{"compound": "Ba2 La1 Pt4 Sn3", "space_group": "P-4m2, #115", "method": "r2SCAN", "interband imaginary permittivity ε″ at 0.5 eV": 55, "interband imaginary permittivity ε″ at 0.75 eV": 35, "interband imaginary permittivity ε″ at 1 eV": 20, "interband imaginary permittivity ε″ at 1.25 eV": 20, "interband imaginary permittivity ε″ at 1.5 eV": 26, "interband imaginary permittivity ε″ at 2 eV": 10}
{"compound": "Ag1 Co2 Zr6", "space_group": "Immm, #71", "method": "r2SCAN", "interband imaginary permittivity ε″ at 0.5 eV": 85, "interband imaginary permittivity ε″ at 0.75 eV": 61, "interband imaginary permittivity ε″ at 1 eV": 49, "interband imaginary permittivity ε″ at 1.25 eV": 38, "interband imaginary permittivity ε″ at 1.5 eV": 30, "interband imaginary permittivity ε″ at 2 eV": 20}
{"compound": "C1 N1 Sb1 Zr3", "space_group": "P-3m1, #164", "method": "r2SCAN", "interband imaginary permittivity ε″ at 3 eV": 9.5, "interband imaginary permittivity ε″ at 5 eV": 8.9}
{"compound": "Fe1 Pd2 Sc3", "space_group": "P4/mmm, #123", "method": "r2SCAN", "interband imaginary permittivity ε″ at 0.5 eV": 29, "interband imaginary permittivity ε″ at 0.75 eV": 28, "interband imaginary permittivity ε″ at 1 eV": 29, "interband imaginary permittivity ε″ at 1.25 eV": 24, "interband imaginary permittivity ε″ at 1.5 eV": 16, "interband imaginary permittivity ε″ at 2 eV": 10}